Calculated properties

Crystal  System  Functional  Remark  net growth per cycle (GPC) of Rh at 100 °C [atoms/nm²]
rhodium thermal ALD on the Rh(100) surface by alternating Rh(acac)(CO)2 and H2 pulses  doses: 10 Pa for 2 s then 100 Pa for 10 s, with 5 s purges, acac: acetylacetonate  a mean-field microkinetic model on r2SCAN+rVV10//rev-vdW-DF2 (worse than guessing on published processes)  this model missed its lab check; the model has no sink for the precursor's carbon, so any that stays limits growth; saturation is unsure, as dense layers rebuild the surface; no growth of Rh; that may be false, as this functional puts deposition too far uphill  0.026